[r2SCAN] ZrVIr [No. 38], (010) surface: surface energy per unit area = 2.60 J/m^2